Computed values

ωB97M-V/SMD//B3LYP-D4 run on HF-induced Si–C bond scission in Si(CH3)(OH)2–CH3 (low-k OSG cluster model) in water, 3 further explicit waters, etchant at 1 mol/L, dissociative path (remark: this method missed its lab check) finished: complexation free energy at 25 °C (reactant complex minus separated reactants) = 21.3 kJ mol⁻¹, Gibbs energy of the first transition state relative to the separated reactants (Si-C breaks and 3 H transfers, 25 °C) = 166.2 kJ/mol, free energy of the bond-cleaved intermediate (no replacement group bound) with respect to the isolated reactants at 25 °C = 116.0 kJ mol⁻¹, Gibbs energy ΔG of the post-reactive complex relative to the reactants at infinite separation (25 °C) = -99.5 kJ mol⁻¹
ωB97M-V/C-PCM//B3LYP-D4 run on aqueous-phase Si–N bond cleavage of Si(OSiH3)(NH2)2–NHSiH3 (silicon oxynitride cluster) by HF alongside HCl, 3 further explicit waters, etchant at 1 mol/L, its parts already together, associative path (remark: this method missed its lab check) finished: complexation free energy at 25 °C (reactant complex minus separated reactants) = -34.0 kJ mol⁻¹, ΔG(separated reactants → TS1) for Si-F formation with 4 H transfers at 25 °C = -11.8 kJ mol⁻¹, ΔG for forming the first intermediate, an adduct, from the separate reactants at 25 °C = -98.3 kJ mol⁻¹, ΔG_TS2 relative to the free reactants (Si-O bond forming, T = 25 °C) = -73.1 kJ mol⁻¹, ΔG of the second intermediate vs. separated reactants (adduct, 25 °C) = -106.3 kJ mol⁻¹, ΔG(TS3, 3 H transfers) vs. separated reactants at 25 °C = -70.5 kJ mol⁻¹
PBE0-D3(BJ)/SMD//B3LYP-D4 run on the aqueous oxidation of the Si-Ge bond of Si(OH)3-Ge(GeH3)3 (a cluster model of SiGe) by HO2⁻, 3 further explicit waters, etchant at 1 mol/L, multistep oxidation (remark: this method missed its lab check; a structure keeps a stray imaginary mode) finished: complexation free energy at 25 °C (reactant complex minus separated reactants) = -22.6 kJ mol⁻¹
ωB97M-V/C-PCM//B3LYP-D4 run on H3PO4 cleavage of the Si-O bond of Si(CH2CH2CF3)(CH3)2-OSiH3, a cluster model of a silylated oxide or low-k film, in water, 3 further explicit waters, etchant at 1 mol/L, direct path with no adduct (remark: this method missed its lab check) finished: complexation free energy at 25 °C (reactant complex minus separated reactants) = 32.0 kJ mol⁻¹, transition-state free energy relative to infinitely separated reactants at 25 °C (new Si–O bond forms as old Si–O bond breaks, with 3 H transfers) = 111.0 kJ mol⁻¹, Gibbs energy ΔG of the post-reactive complex relative to the reactants at infinite separation (25 °C) = 22.1 kJ mol⁻¹
DLPNO-CCSD(T)/CBS//B3LYP-D4 plus ωB97M-V/SMD solvation run on solution-phase (water) cleavage of Si-H in cluster SiH2(CH3)-H representing H-rich SiC or SiCO, by OH⁻, 3 further explicit waters, etchant at 1 mol/L, associative path (remark: this method missed its lab check) finished: complexation free energy at 25 °C (reactant complex minus separated reactants) = 28.3 kJ mol⁻¹, Gibbs free energy of the first transition state (Si-O bond formation) relative to the separated reactants at 25 °C = 61.3 kJ mol⁻¹, ΔG for forming the first intermediate, an adduct, from the separate reactants at 25 °C = 53.2 kJ mol⁻¹, relative free energy of TS2 at 25 °C (Si-H cleavage, separated reactants taken as zero) = 72.1 kJ mol⁻¹, relative free energy of the bond-cleaved second intermediate bearing a new group on its center (25 °C, sum of isolated reactants set to zero) = 46.9 kJ mol⁻¹, Gibbs free energy of TS3 (H transfer) relative to the separated reactants at 25 °C = 44.8 kJ mol⁻¹
LC-ωPBE-D3(BJ)/SMD//B3LYP-D4 run on the aqueous cleavage of the Ga-O bond of Ga(OH)2(H2O)-OIn(OH)2(H2O) (a cluster model of an oxide of In, Ga, Zn or Sn, such as IGZO or ITO) by oxalic acid, 3 further explicit waters, etchant at 1 mol/L, a path on which the metal first binds the new group (remark: this method missed its lab check; includes the metal's uptake of water; the metal may hold too few waters; forms with a further bridge, which can be much lower, were left out) finished: complexation free energy at 25 °C (reactant complex minus separated reactants) = -40.6 kJ mol⁻¹, Gibbs free energy of the first transition state (Ga-O bond formation) relative to the separated reactants at 25 °C = -32.5 kJ mol⁻¹, Gibbs energy with respect to the infinitely separated reactants of the intermediate with the bond intact and a new group other than water coordinated to the metal at 25 °C = -62.2 kJ mol⁻¹, relative free energy of TS2 at 25 °C (Ga-O cleavage, separated reactants taken as zero) = -11.0 kJ mol⁻¹, Gibbs energy ΔG of the post-reactive complex relative to the reactants at infinite separation (25 °C) = -40.2 kJ mol⁻¹
ωB97M-V/SMD//B3LYP-D4 run on cleavage of the Si–N bond in the cluster model Si(SiH3)2(NH2)–NHSiH3 of silicon-rich nitride by HF in water, 3 further explicit waters, etchant at 1 mol/L, associative path (remark: this method missed its lab check) finished: complexation free energy at 25 °C (reactant complex minus separated reactants) = 8.0 kJ mol⁻¹, Gibbs free energy of the first transition state (Si-F bond formation) relative to the separated reactants at 25 °C = 14.5 kJ mol⁻¹, ΔG for forming the first intermediate, an adduct, from the separate reactants at 25 °C = -33.0 kJ mol⁻¹, ΔG‡ of TS2 (2 H transfers) measured from the separated reactants at 25 °C = 39.0 kJ mol⁻¹, ΔG of the second intermediate vs. separated reactants (adduct, 25 °C) = -3.1 kJ mol⁻¹, Gibbs energy ΔG of the post-reactive complex relative to the reactants at infinite separation (25 °C) = -58.0 kJ mol⁻¹
ωB97M-V/C-PCM//B3LYP-D4 run on aqueous cleavage of the Si-C bond of Si(OH)2-CH2 in the ring Si(OH)2CH2(SiH2CH2) (a cluster model of SiC or SiCO) by F⁻, 3 further explicit waters, etchant at 1 mol/L, associative path (remark: this method missed its lab check) finished: complexation free energy at 25 °C (reactant complex minus separated reactants) = 14.1 kJ mol⁻¹, Gibbs free energy of the first transition state (Si-F bond formation) relative to the separated reactants at 25 °C = 44.4 kJ mol⁻¹, free energy of the adduct intermediate relative to the isolated reactants at 25 °C = 36.3 kJ mol⁻¹, Gibbs energy at 25 °C of the second transition state, where the Si–C bond is cleaved and hydrogen is transferred, referenced to infinitely separated reactants = 64.1 kJ mol⁻¹, Gibbs energy ΔG of the post-reactive complex relative to the reactants at infinite separation (25 °C) = -134.1 kJ mol⁻¹
LC-ωPBE-D3(BJ)/SMD//B3LYP-D4 run on the aqueous cleavage of the In-N bond of In(OH)2(H2O)-NH2 (a cluster model of InN) by acid hydrolysis with H3O⁺, 3 further explicit waters, etchant at 1 mol/L, hydrolysis (remark: this method missed its lab check; includes the metal's uptake of water; the metal may hold too few waters) finished: complexation free energy at 25 °C (reactant complex minus separated reactants) = -39.4 kJ mol⁻¹
r2SCAN-D4/SMD//B3LYP-D4 run on reaction of H3PO4 with SiF3–NHCH3 (model compound for SiCN) that cleaves the Si–N linkage in aqueous solution, 3 further explicit waters, etchant at 1 mol/L, associative path (remark: this method missed its lab check) finished: complexation free energy at 25 °C (reactant complex minus separated reactants) = 24.2 kJ mol⁻¹, ΔG for forming the first intermediate, an adduct, from the separate reactants at 25 °C = 3.1 kJ mol⁻¹, ΔG‡ of TS2 (2 H transfers) measured from the separated reactants at 25 °C = 4.9 kJ mol⁻¹, ΔG of the second intermediate vs. separated reactants (adduct, 25 °C) = -54.6 kJ mol⁻¹, ΔG(TS3, Si–O formation) vs. separated reactants at 25 °C = -37.4 kJ mol⁻¹, relative Gibbs energy of intermediate 3 (adduct, 25 °C, separated reactants = 0) = -70.2 kJ mol⁻¹
ωB97M-V/C-PCM//B3LYP-D4 run on F⁻ attack cleaving the Si-O bond of SiH(CH3)2-OSiH3, a cluster model of a silylated oxide or low-k film, in water, 3 further explicit waters, etchant at 1 mol/L, associative path (remark: this method missed its lab check) finished: complexation free energy at 25 °C (reactant complex minus separated reactants) = 46.4 kJ mol⁻¹, Gibbs free energy of the first transition state (Si-F bond formation) relative to the separated reactants at 25 °C = 60.5 kJ mol⁻¹, free energy of the adduct intermediate relative to the isolated reactants at 25 °C = 50.8 kJ mol⁻¹, relative free energy of TS2 at 25 °C (Si-O cleavage, separated reactants taken as zero) = 68.9 kJ mol⁻¹, Gibbs energy ΔG of the post-reactive complex relative to the reactants at infinite separation (25 °C) = 63.3 kJ mol⁻¹
LC-ωPBE-D3(BJ)/SMD//B3LYP-D4 run on H2O2-mediated Zr–O bond scission in the ZrO2 model cluster ZrF3-OZr(OH)3 in water without cleavage of the etchant's O–O bond, 3 further explicit waters, etchant at 1 mol/L, a path on which the metal first binds the new group (remark: this method missed its lab check; includes the metal's uptake of water; the metal may hold too few waters; forms with a further bridge, which can be much lower, were left out) finished: complexation free energy at 25 °C (reactant complex minus separated reactants) = -79.4 kJ mol⁻¹, Gibbs free energy of the first transition state (Zr-O bond formation) relative to the separated reactants at 25 °C = -56.4 kJ mol⁻¹, Gibbs energy change at 25 °C from the separated reactants to the first intermediate (bond uncleaved, metal bearing a new group other than water) = -92.8 kJ mol⁻¹, relative free energy of the second transition structure (H transfer) at 25 °C, with the sum of the isolated reactants set to zero = -94.2 kJ mol⁻¹, Gibbs energy of the 2nd intermediate with respect to the infinitely separated reactants at 25 °C (bond retained, new group other than water coordinated to the metal) = -113.8 kJ mol⁻¹
r2SCAN-D4/SMD//B3LYP-D4 run on the aqueous cleavage of the In-O bond of [In(OH)3-OSi(OH)3]⁻ (a cluster model of a silicate of In) by H3PO4, 3 further explicit waters, etchant at 1 mol/L, a path on which the metal first binds the new group (remark: this method missed its lab check; includes the metal's uptake of water; the metal may hold too few waters; forms with a further bridge, which can be much lower, were left out) finished: complexation free energy at 25 °C (reactant complex minus separated reactants) = -74.8 kJ mol⁻¹, Gibbs energy of the first transition state relative to the separated reactants (In-O forms and In-O breaks, 25 °C) = -53.8 kJ/mol, Gibbs energy ΔG of the post-reactive complex relative to the reactants at infinite separation (25 °C) = -77.2 kJ mol⁻¹
PBE0-D3(BJ)/SMD//B3LYP-D4 run on NH3-facilitated water attack on cluster-modeled SiGe (SiH(OH)2-GeH3) with Si-Ge bond rupture in an aqueous medium, 3 further explicit waters, etchant at 1 mol/L, associative path (remark: this method missed its lab check) finished: complexation free energy at 25 °C (reactant complex minus separated reactants) = 6.6 kJ mol⁻¹, relative Gibbs energy of TS1 (Si-O bond forming and H transfer, 25 °C, separated reactants taken as zero) = 48.9 kJ mol⁻¹, ΔG for forming the first intermediate, an adduct, from the separate reactants at 25 °C = 38.9 kJ mol⁻¹, relative free energy of the bond-cleaved second intermediate bearing a new group on its center (25 °C, sum of isolated reactants set to zero) = -7.8 kJ mol⁻¹, Gibbs free energy of TS3 (H transfer) relative to the separated reactants at 25 °C = 5.6 kJ mol⁻¹, Gibbs energy ΔG of the post-reactive complex relative to the reactants at infinite separation (25 °C) = -68.2 kJ mol⁻¹
r2SCAN-D4/SMD//B3LYP-D4 run on aqueous oxidation of the Si-Si bond of Si(OH)3-SiH2CH3 (a cluster model of carbon-doped silicon) by H2O2, 3 further explicit waters, etchant at 1 mol/L, multistep oxidation (remark: this method missed its lab check) finished: complexation free energy at 25 °C (reactant complex minus separated reactants) = 15.3 kJ mol⁻¹, ΔG(separated reactants → TS1) for Si-O formation with 3 H transfers at 25 °C = 66.6 kJ mol⁻¹, free energy of the adduct intermediate relative to the isolated reactants at 25 °C = 51.4 kJ mol⁻¹, free energy of the second transition state (Si–O bond forming, Si–Si and O–O bonds breaking, hydrogen transfer) with respect to the isolated reactants at 25 °C = 55.5 kJ mol⁻¹, Gibbs energy ΔG of the post-reactive complex relative to the reactants at infinite separation (25 °C) = -545.4 kJ mol⁻¹
DLPNO-CCSD(T)/CBS//B3LYP-D4 plus ωB97M-V/SMD solvation run on the aqueous cleavage of the Si-H bond of SiF3-H by NH2O⁻, 3 further explicit waters, etchant at 1 mol/L, associative path (remark: this method missed its lab check) finished: complexation free energy at 25 °C (reactant complex minus separated reactants) = 37.5 kJ mol⁻¹, ΔG for forming the first intermediate, an adduct, from the separate reactants at 25 °C = -67.6 kJ mol⁻¹, ΔG_TS2 relative to the free reactants (Si-O bond forming, T = 25 °C) = -46.9 kJ mol⁻¹, ΔG of the second intermediate vs. separated reactants (adduct, 25 °C) = -42.5 kJ mol⁻¹, Gibbs free energy of TS3 (H transfer) relative to the separated reactants at 25 °C = -38.4 kJ mol⁻¹, relative Gibbs energy of intermediate 3 (adduct, 25 °C, separated reactants = 0) = -57.6 kJ mol⁻¹